Within DFT-r2SCAN, the (0 0 1) facet of tetragonal Ti2WPd (P4/mmm) is found to have a surface energy σ of 1.89 J/m^2.

The (3 3 1) facet of C15 ZrFe2 was studied in DFT-r2SCAN, where its surface energy σ equals 2.50 J/m^2.

The (30-31) facet of D019 MoRh3 was studied in DFT-r2SCAN, where its surface energy σ equals 2.75 J/m^2.

Within DFT-r2SCAN, the (111) surface of LaGeH (Pnma) is found to have a surface energy σ of 0.99 J/m^2.

The (0 0 1) facet of orthorhombic BaAu2SnS4 (C2221) was studied in r²SCAN+rVV10, where its surface energy σ equals 0.51 J/m^2.

The (310) surface of Hf2TiO6 (Pbcn) was studied in r²SCAN+rVV10, where its surface energy σ equals 1.73 J/m^2.

Within DFT-r2SCAN, the (10-10) facet of hexagonal Hf3Co2In3 (P-62m) is found to have a surface energy σ of 1.54 J/m^2.

Within DFT-r2SCAN, the (2 0 1) facet of alpha-BaZn2As2 is found to have a surface energy σ of 0.65 J/m^2.